## hexagonal lanthanum bromide
HSE06 results
theoretical widest gap near the Fermi level: 4.673 eV
theoretical gap between filled and empty levels: 4.673 eV
experimental value: band gap = 5.3 eV

## tetragonal tungsten trioxide (No. 130), hafnium-for-tungsten substitution (HfW), sublattice concentration 1/8
LDA results
remark: doubtful: the moment doesn't fit the electron count, so bands are partly filled on this k-mesh
net spin moment of the cell: 0.566 μB
largest spin moment on one atom: 0.074 μB

## Zn2Ag6Au (110) (No. 12), 11.4 Å slab
r2SCAN results
work function: 4.2 eV

## BiCd2YO6 (No. 146), neutral oxygen self-interstitial (O_{i}), 30-site supercell
HSE06 results
remark: doubtful
theoretical widest gap near the Fermi level: 2.070 eV

## CoZrC (No. 189), neutral carbon monovacancy (VC) (9-fold site), 27-atom host supercell, chemical potentials taken from the elemental phases
PET-OMat-S (machine-learned potential) results
defect formation energy: 1.3 eV

## Ni4MnGe, (100) thin film, thickness ≈ 11 Å, indices referred to the ordered cell, Au substituted for the outermost Ni
HSE06 results
remark: doubtful
work function: 4.9 eV

## HfAs (No. 160), neutral hafnium monovacancy (VHf) (site 1 of 2), supercell of 28 atoms, under hafnium-rich conditions
HSE06 results
remark: doubtful: it includes the strain energy of another functional's geometry
defect formation energy: 2.6 eV

## SnVS2Se2 (No. 164)
HSE06 results
density of states within about 0.4 eV of the Fermi level: 0.123 states/eV per atom
spin polarisation near the Fermi level: 90.31 %
largest spin moment on one atom: 1.336 μB

## ZrNbMn2 (P4/mmm), (110) surface, 4.3 Å film
optPBE-vdW results
net moment: 0.7 μB per atom

## Zn3CrZr4 (110) (No. 123), 6.9 Å slab
LDA results
remark: doubtful
net moment: 0.1 μB per atom

## La4CaN4 (001) (No. 87), 7.9 Å slab
PBEsol results
surface energy: 0.7 J/m²

## La2C2N4ClF (No. 6)
PET-MAD-S 1.6 (machine-learned potential) results
shear modulus (Hill average): 32.58 GPa
Young's modulus (Hill average): 85.43 GPa
highest zone-centre vibration of the computed cell: 2013 cm⁻¹
Poisson's ratio (Hill average): 0.311
longitudinal speed of sound in a polycrystal: 5.158 km/s
transverse speed of sound in a polycrystal: 2.700 km/s

## NaSmTe2 (R-3m), (11-20) surface, 9.0 Å film
PBEsol results
work function: 4.7 eV

## TiAgScS4 (No. 74)
PET-OMAD-S (machine-learned potential) results
volume: 20 Å³ per atom

## YSc2Te4, (001) film, about 13 Å thick (on the ordered crystal's own axes)
v2-sregTM results
work function: 4.8 eV

## HgZnSeTe (Pmn21)
LDA results
volume: 27 Å³ per atom

## AlAg2Au5 (100) (No. 55), 11.2 Å slab
PBEsol results
surface energy: 1.2 J/m²

## Co2MgB2 (100) (No. 139), 6.9 Å slab
LDA results
density of states within about 0.2 eV of the Fermi level: 0.411 states/eV per atom

## GaPd2BaSb (100) (No. 129), 9.3 Å slab
HSE06 results
remark: doubtful: it includes the strain energy of another functional's geometry
surface energy: 0.7 J/m²

## Ni3Fe (P4/nmm)
r2SCAN results
lattice constant a: 2.464 Å
lattice constant c: 14.28 Å

## Ni3In2Se2 (R-3m), N substituting for Se, 1 in 8
r2SCAN results
lattice constant a: 5.401 Å
lattice constant c: 13.87 Å
mean distance from the doped site to its 3 nearest neighbours: 1.847 Å
change in volume per atom: -2.700 %

## TaYN2 (11-20) (No. 194), 6.3 Å slab
r2SCAN results
density of states within about 0.2 eV of the Fermi level: 0.380 states/eV per atom

## Pt2Cu, (0001) film, about 13 Å thick
HSE06 results
theoretical band gap: 0.0 eV

## PdZrAs2 (P4/nmm), (100) surface, 9.7 Å film
r2SCAN results
density of states within about 0.2 eV of the Fermi level: 0.512 states/eV per atom

## HgCuAgGeTe4 (No. 82), antimony-for-germanium substitution (SbGe), sublattice concentration 1/4
optPBE-vdW results
substitution energy: 0.5 eV

## ZnPdLa2 (No. 11), neutral zinc monovacancy (VZn), 32-atom host supercell, chemical potentials taken from the elemental phases
PET-OMat-S (machine-learned potential) results
defect formation energy: 0.9 eV

## Ru2WV3 (010) (No. 65), 12.7 Å slab
HSE06 results
density of states within about 0.2 eV of the Fermi level: 0.446 states/eV per atom

## indium phosphide, (100) thin film, thickness ~14 Å, As replacing the outermost P atoms
PBEsol results
electron affinity: 4.1 eV

## Mg2Ta2O7 (P-1), (010) surface, 15.4 Å film
HSE06 results
electron affinity: 2.3 eV

## Sn2Rh2Cu (No. 51), neutral tin self-interstitial (Sn_{i}), 30-site supercell
N12 results
density of states within about 0.4 eV of the Fermi level: 0.458 states/eV per atom

## NaCeSe2 (R-3m)
MS0 results
theoretical band gap: 0.8 eV

## InNi2Sc (No. 225)
optB88-vdW results
density of states within about 0.4 eV of the Fermi level: 0.675 states/eV per atom